Compound  Symmetry  System  lab value  Method  Remark  Result
orthorhombic Ge₂SiSn₃  Imm2  under biaxial strain of -1% in the (001) plane  -  DFT-LDA  doubtful  D(E) averaged from about 0.2 eV below to about 0.2 eV above EF 0.054 states/eV per atom
tetragonal Al₂AsP  P4̄m2  [001] axis strained uniaxially by -3%  -  DFT-LDA  -  lattice parameter a 3.954 angstrom; c-axis lattice parameter 5.365 angstrom; D_calc 3.165 g/cm^3; average nearest-neighbor distance 2.376 angstrom; smallest first-neighbour distance of phosphorus 2.362 angstrom; maximum first-shell bond length around phosphorus 2.362 angstrom
rhombohedral BiLi₂NbO₆  R3̄  under biaxial strain of +0.8% in the (0001) plane  -  DFT (PBEsol)  -  lattice parameter a 5.252 angstrom; c-axis lattice parameter 14.21 angstrom; D_calc 6.042 g/cm^3; average nearest-neighbor distance 1.984 angstrom; smallest first-neighbour distance of lithium 1.968 angstrom; maximum first-shell bond length around lithium 1.968 angstrom
cubic AgZr₃  Pm3̄m  -  -  DFT (r2SCAN)  without LO-TO splitting  maximum zone-center phonon frequency (no LO-TO splitting) 189 cm^-1
NiO  -  sheet  -  rSCAN  -  D(E) averaged from about 0.4 eV below to about 0.4 eV above EF 0.593 states/eV per atom; spin polarization near the Fermi level -49.38 %; largest local spin magnetic moment μ_spin 1.054 μ_B
CdSnO3  C2/m  -1% biaxial strain in the (001) plane  -  DFT-LDA  -  cell volume per atom 13.4 Å^3/atom
trigonal Co₄Fe₃Ni₂Si₃  P3̄m1  under biaxial strain of +1% in the (0001) plane  -  DFT (PBE)  -  cell volume per atom 11.3 Å^3/atom
rhombohedral Hf₃N₈Si₃  R3  -  -  MACE-MPA-0 (machine-learned potential)  -  G_Hill 75.30 GPa; modulus of elasticity (Hill average) 194.9 GPa; elastic stiffness c11 251.4 GPa; elastic stiffness c12 104.2 GPa; elastic stiffness c13 101.7 GPa; elastic stiffness c33 309.7 GPa
Sr2V3O9  Cc  -  -  PBE+U  -  lattice parameter a 7.662 angstrom; cell length b 16.50 angstrom; c-axis lattice parameter 7.088 angstrom; angle between the a and c axes of the conventional cell 120.0 °
trigonal SeTeZn₂  P3m1  -  -  PET-OMat-S (machine-learned potential)  -  incompressibility 47 GPa
rhombohedral HfSe₄Zr  R3̄m  -  -  DFT (PBEsol)  -  D_calc 7.693 g/cm^3; average nearest-neighbor distance 2.661 angstrom; lattice parameter a 4.953 angstrom; c-axis lattice parameter 17.85 angstrom; average Se-site bond length (4 nearest neighbors) 2.823 angstrom
Hf₃Se₅Te  -  freestanding sheet, uniaxial Δa/a0 = +0.8%, with a the shortest lattice vector  -  GLLB-SC  -  calculated minimum vertical band gap 1.966 eV
monoclinic GeSi₃  Cm  [100] axis strained uniaxially by +1%  -  DFT (PBEsol)  -  calculated minimum vertical band gap 0.578 eV
MgZn2S3  Cm  Cm order  -  MACE-MPA-0 (machine-learned potential)  -  ΔEf -1.01 eV per atom
tetragonal BaO₃Ti  -  -  smallest direct gap = 3.05 eV (tetragonal, single crystal, 298 K, from k^2 extrapolation, optical absorption edge)  GW (G₀W₀@PBE)  -  calculated minimum vertical band gap 3.735 eV
tetragonal AuC₂GaMn₆  P4/mmm  -  -  AM05  -  net spin moment 1.44 μB per atom